Computed values

With r2SCAN+rVV10, we obtain for defective monoclinic HfO2 (P21/c) containing non-charge-compensated O vacancies, 1.56% of O sites (clamped to the polar phase's (111) plane at 0% biaxial strain, in its own lowest orientation, Hf32O63 cell) (remark: the monoclinic phase is strongly distorted) a mean Born effective charge of Hf of 5.16 e and a mean Born effective charge of O of -2.62 e. With r2SCAN+rVV10, we obtain for tetragonal (P42/nmc) HfO2 (clamped to the polar phase's (111) plane at 0% biaxial strain, in its own lowest orientation) a mean Born effective charge of Hf of 5.27 e and a mean Born effective charge of O of -2.64 e.